Computed values

Calculations on N2* dissociation to 2 N* on NH/Ru(0001) at a coverage of 9.8 NH/nm² (1.02 nm² cell) with rev-vdW-DF2 (remark: not checked against measurements; the layer rearranges into a higher form than its reference, and a lower one may exist) yield an energy of reaction with all species adsorbed separately of 0.41 eV.

Calculations on the reaction SiF2I2* → SiFI2* + F* on Si-terminated IrSi(011) (axes b < a < c) with r2SCAN+rVV10//rev-vdW-DF2 (remark: not checked against measurements) yield an energy of reaction with all species adsorbed separately of -1.93 eV.

With PBE0-D3(BJ) on r2SCAN+rVV10 geometries, we obtain for the reaction Si-O + HF → Si-F + H-O of one molecule with one Si-O bond in PSG with a cation fraction P/(P + Si) of 1/9 (model Si32P4O74) (at one 1.62 Å bond picked for a low transition state, with the attacked Si bonded to 4 O, and the leaving O to 2 Si at an angle of 132° to the bond) (remark: the same calculation in r2SCAN+rVV10 missed its lab check on reaction energies; the glass is a bond-switching model) a reaction energy relative to the gas-phase molecule and the pristine glass (negative = exothermic) of -0.45 eV.

With r2SCAN+rVV10//rev-vdW-DF2, we obtain for the reaction Co(CH3CH(CH2)CH3)(tmeda)Cl* → Co(tmeda)Cl* + CH3CH(CH2)CH3* on Al/Co-terminated CoAl(110) (tmeda: tetramethylethylenediamine) (remark: this method puts whole depositions too far uphill; a bond is so stretched that an adsorbate may be little more than its pieces; the energy of spin polarization is rev-vdW-DF2's; the slab's lower magnetic state isn't used) an energy of reaction with all species adsorbed separately of -0.88 eV.

Calculations on the reaction Si-H* + PCl3 → Si-Cl* + PHCl2 on Si0.5Ge0.5(100)-(2×1), with one H on each dimer atom (1.22 nm² cell) with r2SCAN+rVV10 (remark: not checked against measurements; one random arrangement of the alloy) yield a reaction energy from the separated reactants to the adsorbed products of -0.90 eV, a net reaction energy with reactants and products at infinite separation of -0.59 eV and a product desorption energy of 0.30 eV.

Calculations on the elementary step MoI4(ads) + H(ads) → MoI3(ads) + HI(ads) on the Si-terminated (110) surface of Mo5Si3 with optB88-vdW//rev-vdW-DF2 (remark: this method puts whole depositions too far uphill) yield an energy of reaction with all species adsorbed separately of -0.19 eV.

Calculations on the reaction BHBr2* → BBr2* + H* on W(110) with rev-vdW-DF2 (remark: not checked against measurements) yield an energy of reaction with all species adsorbed separately of 0.13 eV.

With ωB97M-V//r2SCAN+rVV10, we obtain for the reaction Mo(CO)6 → Mo(CO)5* + CO (neutral ligand's displacement) on hydroxylated monoclinic HfO2(-111), with 2.3 terminal OH and 2.3 bridging OH per nm² (1.31 nm² cell) (remark: not checked against measurements) a net reaction energy including product desorption, from separated reactants to separated products of -0.25 eV, an energy of reaction from isolated reactants to adsorbed products, before any product desorbs of -0.57 eV and an E_des of the gaseous product of 0.33 eV.